Simulation summary

When Ca2TeCl2 (P-3m1) is calculated with DFT-LDA, the bulk modulus is 48 GPa.
When HgTiPt6 (P4/mmm) is calculated with PET-OMat-S (machine-learned potential), the bulk modulus is 198 GPa.
When Ta2IrO6 (P-3m1) is calculated with HSE06 hybrid DFT, the bulk modulus is 285 GPa.
When NbCo4Al (F-43m) is calculated with r2SCAN meta-GGA, the bulk modulus is 240 GPa.
We ran PET-OMat-S (machine-learned potential) on ordered AlSb0.5As0.5 (R-3m) and found that its bulk modulus is 53 GPa.
We ran MACE-MPA-0 (machine-learned potential) on CoPd4Ni2Au (P4mm) and found that its bulk modulus is 167 GPa.
When CuAl3P2S2 (P-4m2) is calculated with DFT (PBEsol), the bulk modulus is 89 GPa.
We ran EAM (force field) on CoAgAl5 (R3m) (remark: doubtful: it relaxed to a cell whose proportions differ from the given one's by over 8%) and found that its bulk modulus is 95 GPa.
When Fe2Co2Cu5Au3 (Cm) is calculated with EAM (force field), the bulk modulus is 122 GPa.
When HfTi2S2Se4 (P3m1) (on the lattice of HfZr2S2Se4) is calculated with rev-vdW-DF2, the bulk modulus is 20 GPa.
We ran r2SCAN meta-GGA on La2Au6Tl (P-3m1) and found that its bulk modulus is 89 GPa.
We ran PET-OMat-S (machine-learned potential) on Nb5Ni (P4/mmm) and found that its bulk modulus is 175 GPa.
When Ag6HgGa (P4/mmm) is calculated with PET-MAD-S 1.6 (machine-learned potential), the bulk modulus is 81 GPa.
When MgNbOsAl (F-43m) is calculated with r2SCAN meta-GGA, the bulk modulus is 184 GPa.
We ran MACE-MPA-0 (machine-learned potential) on ordered Mn2FeGe0.5Si0.5 (P-4m2) and found that its bulk modulus is 147 GPa.
When Pb2Be2S3Se (R3m) is calculated with MACE-MPA-0+D3(BJ) (machine-learned potential) (remark: doubtful: it relaxed to a cell whose proportions differ from the given one's by over 8%), the bulk modulus is 34 GPa.
When Ba2ZrPdO6 (Fm-3m) is calculated with DFT (PBEsol), the bulk modulus is 165 GPa.
We ran r2SCAN meta-GGA on K2ZrPoO6 (Fm-3m) and found that its bulk modulus is 148 GPa.
When simple cubic Bi (Pm-3m) is calculated with PBEsol+D3(BJ), the bulk modulus is 60 GPa. Experiment gives Bi (R-3m) a bulk modulus of 31.5 GPa (300 K).
We ran MACE-MPA-0 (machine-learned potential) on YNbS4 (C2/c) and found that its bulk modulus is 57 GPa.
When SrCaOsH6 (F-43m) is calculated with DFT (PBEsol), the bulk modulus is 58 GPa.
We ran DFT (PBEsol) on SnZn3S2Se2 (Cmm2) and found that its bulk modulus is 49 GPa.
We ran PET-OMat-S (machine-learned potential) on Sc3Ag3VSe8 (R-3m) and found that its bulk modulus is 52 GPa.
When Sc3Pd2GaSn3 (P-6) is calculated with MACE-MPA-0 (machine-learned potential), the bulk modulus is 88 GPa.
When Hf2Ta5 (I4/mmm) is calculated with MACE-MPA-0 (machine-learned potential), the bulk modulus is 150 GPa.
When ordered In0.6Ga0.4Sb0.4As0.6 (Cm) is calculated with MACE-MPA-0 (machine-learned potential), the bulk modulus is 47 GPa.
When Pb3SiC (Cm) is calculated with SevenNet-l3i5 (machine-learned potential) (remark: doubtful: it relaxed to a cell whose proportions differ from the given one's by over 8%), the bulk modulus is 24 GPa.
We ran SevenNet-0 (machine-learned potential) on KTl3I4 (Cmmm) and found that its bulk modulus is 13 GPa.
When SrCaNI (P-6m2) is calculated with HSE06 hybrid DFT, the bulk modulus is 49 GPa.
We ran DFT (PBEsol) on HfScIr2 (Pm-3m) and found that its bulk modulus is 191 GPa.
When Mg5CuIn (P4/mmm) is calculated with r2SCAN meta-GGA, the bulk modulus is 50 GPa.
We ran SevenNet-0 (machine-learned potential) on Cu3Mg (Pm-3m) and found that its bulk modulus is 96 GPa.